Simulation summary

With DFT-r2SCAN, we obtain for N on O's site with added F near the interface of amorphous SiO2 on amorphous InGaZnO4 (model 2) (1.5 Å into the amorphous InGaZnO4 from interface 1) (remark: one site in one model; one charge is only metastable; the glass itself may hold the carrier; the defect moves or rebonds away from this site; includes a wider rearrangement of the stack; an unsure charge correction; its depth differs with its charge; the same calculation in HSE06 missed its lab check) a Fermi level above the amorphous InGaZnO4 VBM at which charge states +3 and +2 have equal formation energy of 1.64 eV.